First-principles data

Ba<sub>2</sub>Cu<sub>3</sub>O<sub>2</sub>Se<sub>2</sub> in I4/mmm by r2SCAN -> net magnetic moment μ 0.00 μB per atom
Rb<sub>3</sub>AgPb<sub>2</sub>F<sub>9</sub> in P-3m1 by r2SCAN -> net magnetic moment μ 0.00 μB per atom
NiIrCu in Cmcm by r2SCAN -> net magnetic moment μ 0.00 μB per atom
Ta2FeIr9 in P4/mmm by r2SCAN -> net magnetic moment μ 0.00 μB per atom